1. luzonite-type Ga₃InAs₄: the study of doping limits (r²SCAN+rVV10, against HSE06's band edges) n-type pinning energy below the CBM -0.58 eV, E_F − E_V at the p-type doping limit -0.70 eV
2. MgAs4 [P41212]: G0W0 with spin-orbit coupling calculated bandgap 1.59 eV
3. InAsTe₃ [#160]: r²SCAN+rVV10 E_f -0.17 eV per atom
4. Nb₃₁Mg₁₆SbO₉₆ [#1]: r2SCAN E_f -2.96 eV per atom
5. magnesium zinc selenide (MgZn₂Se₃) [#9]: DD-r²SCANH with spin-orbit coupling calculated bandgap 3.29 eV
6. Mn6Fe7 [P-1]: r2SCAN E_f 0.10 eV per atom
7. Hf-Au compound HfAu₂ [#71]: r2SCAN shear modulus 42 GPa, Young's modulus 117 GPa
8. Hf4N3 [R3m], (10-11) surface: r2SCAN E_ads(H) from r2SCAN -1.508 eV
9. ScNb₃P₆O₂₄ [#146], face: (1 0 4): a learned potential, on slabs that it relaxed and DFT didn't Wulff-averaged surface energy from slabs optimized by a machine learning interatomic potential without DFT relaxation 1.13 J m-2, Wulff area fraction of the main facet family from slabs relaxed with a machine-learning potential but not with DFT 52 %, flatness of the Wulff polyhedron based on surface slabs relaxed only with a machine-learned force field 1.567, equilibrium morphology elongation (slabs optimised with an ML potential, not with DFT) 1, sphericity of the equilibrium crystal shape from slabs relaxed with a machine-learning potential rather than DFT 0.88, Wulff area fraction of {104} from slabs relaxed with a machine-learned potential and not with DFT 0.00 %
10. Pm₂SCl₂ [#166]: rev-vdW-DF2 mean atomic volume 25.6 Å³/atom
11. MnZn2 [I41/amd]: r2SCAN maximum atomic magnetic moment μ_max 3.55 Bohr magnetons, magnetic polarization J 0.00 T, spin polarization ratio at the Fermi energy (absolute value) 0.00 %, energetic preference for ferromagnetism over the lowest-lying alternative ordering -10 meV per magnetic atom
12. manganese palladium silicide (MnPd₅Si) [#123], (0 0 1) slab: r2SCAN surface energy 1.59 J m-2
13. Ag8Cd16Ga7AsS32 [Cm], (120) surface: r2SCAN surface energy 0.41 J m-2
14. orthorhombic NiGe [Pnma]: r2SCAN shear modulus 71 GPa, Young's modulus 184 GPa
15. La₇TeBr₁₂ [#148]: r²SCAN+rVV10 shear modulus 11 GPa, Young's modulus 28 GPa
16. U-Pd-Al compound UPd₂Al₃ [#191]: r2SCAN v_F (rms) 5.88 10⁵ m/s, ω_p,a 3.42 eV, ω_p (E ∥ b) 3.42 eV, intraband plasma frequency for c-axis polarisation 4.52 eV